{"formula": "amorphous HfO2 on an amorphous In3GaZn2O8 substrate", "case": "Zn atom (bonded to 4 O at 1.93 to 2.02 Å; 7.0 Å into the amorphous In3GaZn2O8 from the interface) in a stack", "xc": "hybrid DFT (HSE06)", "remark": "one small model of the interface", "intrinsic-atomic-orbital (IAO) charge of Zn (ground state) [e]": 1.53}
{"formula": "amorphous Al2O3 on an amorphous InGaZn4O7 substrate", "case": "Zn atom (bonded to 1 H at 1.69 Å and 3 O at 1.92 to 1.98 Å; bonded to the added H; 1.4 Å into the amorphous InGaZn4O7 from the interface) at an O vacancy with added 2 H (charge +2; 1.4 Å into the amorphous Al2O3 from the interface) in a stack", "xc": "hybrid DFT (HSE06)", "remark": "one small model of the interface; includes a wider rearrangement of the stack", "intrinsic-atomic-orbital (IAO) charge of Zn (ground state) [e]": 1.46}